Calculated properties

[DFT (PBEsol)] Cs₃Ag₃P₂ (No. 166): low-frequency dielectric constant = 12.9
[HSE06+BSE] 2H-AlN, -1% [0001] uniaxial strain: BSE refractive index at 589 nm = 2.204 [observed: unstrained AlN (wurtzite, P63mc): refractive index 2.15 (300 K, infrared)]
[HSE06+D3(BJ)] Ge4SF6 (R3), at 1.5 GPa: mean atomic volume = 16.5 Å^3/atom
[DFT (r2SCAN)] SrTeF₆ (No. 12) (remark: doubtful): harmonic mean of the directional hole effective masses = 1.265 m₀
[DFT (r2SCAN)] AlInS2Se (Cc) (remark: doubtful): harmonic mean of the directional hole effective masses = 2.405 m₀
[hybrid DFT (HSE06)] Sr₂YScNi₄Zn₂ (No. 21), constrained to the Sr₂YScPt₄Zn₂ lattice: computed VBM–CBM gap = 0.00 eV
[rVV10] AsOF (No. 4): average As-site bond length (3 nearest neighbors) = 1.836 Å
[DFT (PBEsol)] Rb₂NaKH₄ (No. 65) (remark: doubtful): harmonic mean of the directional hole effective masses = 0.943 m₀
[PET-OMat-S (machine-learned potential)] Na₂SrPbI₆ (No. 146) (remark: without LO-TO splitting): ω_max(Γ) = 129 cm-1
[WC] MgHg₃S₄ (No. 121): enthalpy of formation = -0.47 eV per atom
[DSH] iron pyrite (FeS₂), at 10 gigapascals: computed minimum vertical band gap = 2.632 eV
[hybrid DFT (HSE06)] CuAlI4 (I-4): mean atomic volume = 40.3 Å^3/atom
[DFT (r2SCAN)] Li₃Lu₂ScPt₃Si₃ (No. 44) (remark: doubtful): harmonic mean of the directional hole effective masses = 0.273 m₀
[HSE06+D3(BJ)] Sb₄AsPS₄ (No. 8): computed VBM–CBM gap = 0.39 eV
[DFT (r2SCAN)] NaAuCdS2 (P3m1): D_calc = 5.898 g/cm^3, mean NN distance = 2.607 Å, unit cell dimension a = 4.185 Å, lattice constant c = 7.359 Å, average Au-site bond length (3 nearest neighbors) = 2.416 Å
[hybrid DFT (HSE06)] Al₅Sb₃Se₃ (No. 25), constrained to the Al₅As₃Se₃ lattice: computed VBM–CBM gap = 0.87 eV